DFT results

| formula | system | functional | remark | core-level Al 2p binding-energy shift (relative to the mean line inside the amorphous Al2O3) [eV] |
|---|---|---|---|---|
| Al2O3 on GaN(0001) | Al atom (bonded to 3 O at 1.76 to 1.80 Å and 1 N at 1.86 Å; 0.9 Å into the amorphous Al2O3 from the interface at the N face (000-1) of GaN) in a stack | HSE06 ΔSCF | atoms' shifts narrowly missed their lab check; one small model of the interface; the glass has partly ordered; the frozen core made Al's shifts 12% off in test molecules | -0.22 |